DFT results

r2SCAN+rVV10 gives La2SbTe [Pmmn] a lanthanum 5d occupation number per atom of 2.1, a lanthanum 4f occupation number per atom of 0.2, an EF-referenced center of mass of the occupied La 4f partial DOS of -2.03 eV, an antimony 5s occupation number per atom of 1.5, an EF-referenced center of mass of the occupied Sb 5s partial DOS of -9.27 eV and an antimony 5p occupation number per atom of 3.7. r2SCAN+rVV10 shifted to the HSE06 gap predicts that K2CaZr(C2O4)4·8H2O [I-4] has a zero-frequency electronic refractive index of 1.57, a high-frequency dielectric constant of 2.46, an optical constant n at 589 nm of 1.58, a static electronic birefringence of 0.009, a birefringence (λ = 589 nm) of 0.013 and an Abbe no. of 49. DFT (r2SCAN) gives Sc2NiCu [P4/mmm] an interband contribution to ε2 at 0.5 eV of 34, an interband contribution to ε2 at 0.75 eV of 16, an interband contribution to ε2 at 1 eV of 12, an interband contribution to ε2 at 1.25 eV of 8.7, an interband contribution to ε2 at 1.5 eV of 5.4 and an interband contribution to ε2 at 2 eV of 7.3. r2SCAN+U gives BiCrO3 [R3c] a mean Bader charge on bismuth atoms of 1.95 e, a mean Bader charge on chromium atoms of 1.87 e and a mean Bader charge on oxygen atoms of -1.27 e. DFT (r2SCAN) gives VCrCoGa [F-43m] a formation energy per atom of -0.10 eV atom⁻¹. DFT (r2SCAN) predicts that the Mössbauer signal from 193Ir nuclei in AuIrS2 [P2/c] has an Ir Mössbauer isomer shift with respect to iridium metal of -0.48 mm/s. r2SCAN+rVV10 gives KAc5Se8 [I-4] a mean K Bader volume of 19.1 Å3, a mean Ac Bader volume of 24.9 Å3 and a mean Se Bader volume of 33.6 Å3. DFT (r2SCAN) predicts that Zr4AuIn3 [P4/mmm] has a DOS at EF with SOC of 0.57 per eV per atom. hybrid DFT (HSE06) predicts that Ca4HfN4 [P-1] has a calculated minimum vertical gap between the valence and conduction bands of 2.28 eV, a calculated band gap including spin-orbit coupling of 2.15 eV and a calculated spin-orbit-corrected direct band-gap energy of 2.27 eV. DFT (r2SCAN) predicts that Ti2TeS2 [P21/m] has a mean Bader charge on titanium atoms of 1.60 e, a mean Bader charge on tellurium atoms of -0.93 e and a mean Bader charge on sulfur atoms of -1.13 e. DFT (r2SCAN) predicts that La3Ag2In [P4/mmm] has a La 5d projected DOS at the Fermi level (states/eV per La atom) of 1.29, a La 4f projected DOS at the Fermi level (states/eV per La atom) of 0.11, an Ag 4d projected DOS at the Fermi level (states/eV per Ag atom) of 0.081, an In 5s projected DOS at the Fermi level (states/eV per In atom) of 0.044 and an In 5p projected DOS at the Fermi level (states/eV per In atom) of 0.33. r2SCAN+rVV10 predicts that LaAg3(CN)6·3H2O [P6_3/mcm] has an energy separation between the two highest valence bands of 0.00 eV.